[GGA-PBEsol] SnSi5C2Ge4 in Pm, #6, (001) biaxial strain, ε = -1.5% (remark: doubtful): energy relative to the unstrained cell = 4.816 meV/atom
[GFN1-xTB (tight binding)] ordered InP0.875As0.125 in Fmm2, #42, (001) biaxial strain, ε = -1%: energy relative to the unstrained cell = 1.234 meV/atom, mean in-plane stress, positive in tension = -0.747 GPa
[MACE-MPA-0 (machine-learned potential)] rock-salt HfN in Fm-3m, -1.5% biaxial strain in the (001) plane: energy relative to the unstrained cell = 9.748 meV/atom, mean in-plane stress, positive in tension = -9.317 GPa
[PET-OMat-S+D3(BJ) (machine-learned potential)] GeSi2N4 in Pm, #6, (100) biaxial strain, ε = -0.8%: energy relative to the unstrained cell = 1.803 meV/atom, mean in-plane stress, positive in tension = -3.314 GPa
[PBE+D3] InGa5As3Sb3 in Cm, #8, sheared by +2.25% between the [100] and [010] axes: energy relative to the unstrained cell = 1.131 meV/atom, shear stress = 0.588 GPa
[vdW-DF2] SnGeTe2 in P4/mmm, +2% biaxial strain in the (001) plane: energy relative to the unstrained cell = 7.949 meV/atom, mean in-plane stress, positive in tension = 1.640 GPa
[SevenNet-l3i5 (machine-learned potential)] MnGe4Se2Te3 in I4mm, +1% uniaxial strain along [001]: energy relative to the unstrained cell = 0.357 meV/atom, uniaxial stress, positive in tension = 0.447 GPa
[GGA-PBEsol] SnSi5Ge6 in P-4m2, #115, sheared by +1.12% between the [110] and [001] axes: energy relative to the unstrained cell = 0.528 meV/atom, shear stress = 0.670 GPa
[r²SCAN] Ge4Si3C in Cm, #8, (001) in-plane biaxial strain of -3.6%, no out-of-plane cell relaxation (remark: doubtful): energy relative to the unstrained cell = 37.94 meV/atom
[GGA-PBE] Fe2HfSi2 in Pbcm, #57, (100) biaxial strain, ε = -4.5% (remark: doubtful): energy relative to the unstrained cell = 76.51 meV/atom
[LDA] CuPt-ordered Ga0.5Al0.5As, -1.5% axial strain in the [0001] direction: energy relative to the unstrained cell = 2.103 meV/atom, uniaxial stress, positive in tension = -1.985 GPa
[PET-OMAD-S (machine-learned potential)] SiO2 in P6222, #180, (0001) biaxial strain, ε = -2.4%: energy relative to the unstrained cell = 6.716 meV/atom, mean in-plane stress, positive in tension = -3.220 GPa
[PET-OMat-S (machine-learned potential)] CoZnO2 in Cm, -1.5% biaxial strain in the (001) plane: energy relative to the unstrained cell = 3.969 meV/atom, mean in-plane stress, positive in tension = -3.446 GPa
[SevenNet-l3i5 (machine-learned potential)] Pt3PdGeSi3 in Pm, #6, -2% axial strain in the [100] direction: energy relative to the unstrained cell = 2.277 meV/atom, uniaxial stress, positive in tension = -2.353 GPa
[PET-OMat-S (machine-learned potential)] InWO3 in Pm-3m, #221, uniaxial [001] strain of +1.5%, laterally clamped: energy relative to the unstrained cell = 2.715 meV/atom, uniaxial stress, positive in tension = 4.095 GPa
[GGA-PBEsol] HfZrTi2Se8 in C222, #21, (010) in-plane biaxial strain of -2.25%, no out-of-plane cell relaxation: energy relative to the unstrained cell = 18.51 meV/atom, mean in-plane stress, positive in tension = -5.779 GPa
[GGA-PBE] WRh3 in P63/mmc, #194, (0001) in-plane biaxial strain of +2%, no out-of-plane cell relaxation (remark: doubtful): energy relative to the unstrained cell = 21.11 meV/atom
[PET-MAD-S 1.6+D3(BJ) (machine-learned potential)] In4Te2SeS in P3m1, #156, (0001) biaxial strain, ε = +4.5%: energy relative to the unstrained cell = 27.61 meV/atom, mean in-plane stress, positive in tension = 2.921 GPa
[EAM (force field)] TaW4Mo3 in Cmmm, #65, +2% axial strain in the [010] direction: energy relative to the unstrained cell = 6.808 meV/atom, uniaxial stress, positive in tension = 6.832 GPa
[MACE-MPA-0 (machine-learned potential)] La2CoCuSb4 in P-4m2, #115, (001) biaxial strain, ε = -1.5%: energy relative to the unstrained cell = 4.090 meV/atom, mean in-plane stress, positive in tension = -1.760 GPa
[MACE-MPA-0 (machine-learned potential)] HfZrAs4 in Pmn21, +1.5% biaxial strain in the (100) plane: energy relative to the unstrained cell = 5.272 meV/atom, mean in-plane stress, positive in tension = 2.892 GPa
[SevenNet-l3i5+D3(BJ) (machine-learned potential)] ordered Cd0.5Hg0.5Se in P-4m2, #115, (001) biaxial strain, ε = -1%: energy relative to the unstrained cell = 0.596 meV/atom, mean in-plane stress, positive in tension = -0.328 GPa
[SevenNet-l3i5 (machine-learned potential)] FeCoNi in P3m1, #156, +1.5% axial strain in the [0001] direction: energy relative to the unstrained cell = 2.702 meV/atom, uniaxial stress, positive in tension = 5.413 GPa
[PET-OMAD-S (machine-learned potential)] WSe2, sheet, +1.5% in-plane uniaxial strain perpendicular to the shortest lattice vector: energy relative to the unstrained cell = 2.562 meV/atom, uniaxial stress, positive in tension = 1.677 N/m